amorphous SiO$_{2}$ with 4.1 OH/nm², reaction [CH3O3S]* + MoCl5 → Cl* + [CH3O3S]MoCl4 at a full inhibitor layer of methanesulfonic acid (bound by MeSO3H + OH* → CH3SO3* + H2O; 3.4 per nm²), less one molecule per cell,, 1.45 nm² supercell by r2SCAN+rVV10 (remark: not checked against measurements; a higher saddle may lie on the way; from a constrained structure, not a true saddle; one patch of a glass that a learned potential made; the slab has a lower form) -> E$_{TS}$ − E(separated reactants) 0.39 eV, E$_{TS}$ − E$_{IS}$, with the adsorbed state as initial state (IS) 1.35 eV
bare (-111) surface of the monoclinic polymorph of HfO$_{2}$, ordered monolayer of the thiol C8H18S (R-SH → RS* + H*, R = octyl, H* on a surface anion) by rev-vdW-DF2 (remark: not checked against measurements; a small difference, which magnifies errors; at one density or more, protons moved, so the layer isn't quite the equation's product) -> ΔE per added molecule (2.29 → 4.58 molecules/nm², ΔE < 0 favorable) -1.3 eV
amorphous Al$_{2}$O$_{3}$ with 7.2 OH groups/nm², N atom (bonded to H and 2 C) of intact adsorbed imidazole, areal coverage of 0.90 per square nanometer by r2SCAN+rVV10 (remark: one small patch, and a learned potential made the glass; the surface is metastable, as it has a lower form) -> bonded N–H distance 1.01 angstrom, N-C bond length (min) 1.35 angstrom, longest N–C bond length 1.38 angstrom, z coordinate relative to the highest non-hydrogen atom of the slab without adsorbate 1.8 angstrom
reaction Ru(chd)(CO)* → Ru(CO)* + chd* on Ru(0001), chd: 1,3-cyclohexadiene by harmonic transition-state theory on rev-vdW-DF2 (remark: this method missed its lab check on barriers; close to its periodic image, so may depend on the cell's size; DFT didn't follow the whole path) -> lg(k$_{fwd}$/s⁻¹) at 200 °C 4.7, lg(k$_{fwd}$/s⁻¹) at 300 °C 6.2, lg(k$_{fwd}$/s⁻¹) at 400 °C 7.2, log10 of the backward rate constant in site⁻¹ s⁻¹ at 300 °C and unit coverages 6.7
Ag_5/θ-TaN(0001)-Ta (clean surface, Ta-terminated), lowest-energy geometry found, no chemical reaction with the support by RPBE (remark: the same calculation in r2SCAN+rVV10 missed its lab check) -> energy released per atom when isolated adatoms aggregate into the cluster (positive if exothermic) -0.06 eV, energy required to detach a single atom from the cluster onto the bare surface as an isolated adatom -0.09 eV, energy per metal atom referenced to the bulk phase of the metal -0.52 eV, E$_{b}$/n relative to isolated gas-phase atoms (positive = bound) 2.53 eV, E$_{frag}$ (3 + 2 atoms, fragments adsorbed) -0.11 eV
the gas-phase protolysis IrCp(CO)2 + HCOOH → Ir(HCOO)(CO)2 + CpH by transition-state theory with Eckart tunneling on r2SCAN-D4//ωB97X-D3(BJ) (remark: the same calculation in ωB97M-V missed its lab check on rates; part of the path wasn't followed, so the barrier may be higher) -> log₁₀[k$_{∞}$(100 °C)/(cm³ molec⁻¹ s⁻¹)] -23.4, log₁₀[k$_{∞}$(200 °C)/(cm³ molec⁻¹ s⁻¹)] -21.6, log₁₀[k$_{∞}$(300 °C)/(cm³ molec⁻¹ s⁻¹)] -20.4, log₁₀[k$_{∞}$(400 °C)/(cm³ molec⁻¹ s⁻¹)] -19.6
wurtzite InN (P63mc), Fe on In's site by DD-RSH-CAM (remark: this method missed its lab check) -> only stable charge state q 0.00 e
gaseous SeHMe⁻, doublet, in loosely held pieces, anion of: hydrido(methyl)selenium by ωB97X-D3(BJ) (remark: the ion is at best metastable) -> shortest Se–H interatomic distance 1.469 angstrom, selenium–carbon distance 3.330 angstrom
bixbyite In$_{2}$O$_{3}$, P atom occupying an O lattice site ($\mathrm{P_{O}}$), q = +1, P relaxed off-site, no electron–phonon scattering, defect density 1e20 cm⁻³ by HSE06 (partly with r2SCAN force constants) + T-matrix and Boltzmann transport (remark: the same calculation in r2SCAN missed its lab check on dopants that give free carriers) -> mean rate of pure mass-difference scattering of phonons by defects at 0.5 THz 0.00025 ns⁻¹, mean rate of pure mass-difference scattering of phonons by defects at 1 THz 0.0038 ns⁻¹, mean rate of pure mass-difference scattering of phonons by defects at 1.5 THz 0.019 ns⁻¹, mean rate of pure mass-difference scattering of phonons by defects at 2 THz 0.059 ns⁻¹, mean rate of pure mass-difference scattering of phonons by defects at 3 THz 0.23 ns⁻¹, mean rate of pure mass-difference scattering of phonons by defects at 4 THz 0.29 ns⁻¹
gaseous HfH3(SH), name: trihydrido(sulfanyl)hafnium by PBE0-D3(BJ)//ωB97X-D3(BJ) (remark: not checked against measurements) -> vertical IE 10.18 eV, ionization energy (adiabatic, cation rearranged) 8.69 eV, electron affinity (vertical) 0.46 eV, EA_ad 0.79 eV, VDE of the anion 1.14 eV
Co (0001), bare, reaction [C2H3O2]* + Ru(tmm)(CO)3 → [C2H3O2]Ru(tmm)(CO)2* + CO (Ru(tmm)(CO)3 = tricarbonyl(trimethylenemethane)ruthenium) at a full inhibitor layer of acetic acid (bound by AcOH → C2H3O2* + ½ H2; 6.8 per nm²), less one molecule per cell,, surface cell area 1.47 nm², p = 10 Pa by transition-state theory on rev-vdW-DF2//r2SCAN+rVV10 (remark: not checked against measurements; an upper limit; from a constrained structure, not a true saddle; the final products' energy is unknown; the true top may be higher; with estimated vibrations) -> log10 of the net turnover frequency in s⁻¹ at 150 °C, neglecting competing reactions -16.2, log10 of the net turnover frequency in s⁻¹ at 250 °C, neglecting competing reactions -13.4, log10 of the net turnover frequency in s⁻¹ at 350 °C, neglecting competing reactions -11.4
bare NiSi(010), in the setting Pnma, whose b is the shortest axis, O atom (bonded to H and C, and to Si of the surface) of intact adsorbed EtOH, coverage 0.89 per nm² by RPBE ΔSCF on r2SCAN+rVV10 geometries (remark: its lab check passed, but had no case like this; the thin slab distorts; the surface is metastable, as it has a lower form) -> O 1s binding energy (referenced to the Fermi level, calibrated to one measured line) 533.83 eV
amorphous InGaZnO4 (cooled at 3 K/ps), O atom (neighbours Ga at 1.79 Å (which has 3 O), In at 2.14 Å (5 O), In at 2.25 Å (6 O); 1.99 Å from the defect) at an O vacancy (charge +2; the missing O was bonded to 1 In and 2 Ga; nearest metals Ga at 2.2 Å, In at 2.5 Å, Ga at 2.7 Å, Ga at 3.2 Å and In at 3.7 Å), 1 eV broadening, energy scale calibrated to ZnO's measured peak by r2SCAN with half a core hole (remark: not checked against measurements; a learned potential made the glass; includes a lasting rearrangement of the glass) -> peak absorption cross section at the oxygen K edge (1st peak out of 3) 1.21 Mb, σ$_{peak}$ (O K-edge, 2nd of 3 peaks) 1.12 Mb, photoabsorption cross-section σ at the 3rd of 3 O K-edge peaks 0.46 Mb
first transition state for hydrolysis of the Si-O bond of the SiO$_{2}$ cluster model Si(OH)$_{3}$-OSiF$_{3}$ in aqueous solution, 3 further explicit waters, in pure water, associative path; at this point: Si-O forms by B3LYP-D4/C-PCM -> Si-O bond distance (bond to the leaving group) 1.688 angstrom, modulus of the imaginary frequency ω$_{i}$ 134 1/cm, internuclear distance of the nascent Si–O bond 2.287 angstrom, entering group–reaction centre–leaving group angle 178 °
a-SiBCN (8 at.% H, Si$_{28}$B$_{24}$N$_{54}$C$_{8}$H$_{10}$ supercell), reaction Si-C + NH3 → Si-NH2 + H-C of one molecule with one Si-C bond, 1.93 Å bond selected for a low-energy activated complex, first shell of 3 N and 1 C for the attacked Si, 2 B and 2 Si for the leaving C, Si–C–neighbor angles 95°, 112°, 129° by transition-state theory on r2SCAN+rVV10 (remark: not checked against measurements; the glass is a bond-switching model; no tunnelling or back reaction) -> log10 of the pre-exponential factor in s⁻¹ at 25 °C, including the zero-point contribution 13.9, log10 of the pre-exponential factor in s⁻¹ at 400 °C, including the zero-point contribution 13.2, log10 of the pre-exponential factor in s⁻¹ at 900 °C, including the zero-point contribution 13.0
gaseous SO2Cl, name: chlorodioxosulfur by ωB97M-V//ωB97X-D3(BJ) -> Cl 3p AO contribution to the excess-electron MO (optimized anion) 52 %, O 2p AO contribution to the excess-electron MO (optimized anion) 27 %, S 3p AO contribution to the excess-electron MO (optimized anion) 10 %, S 3s AO contribution to the excess-electron MO (optimized anion) 8 %, rms radius of the added electron's orbital at the anion equilibrium geometry 1.9 angstrom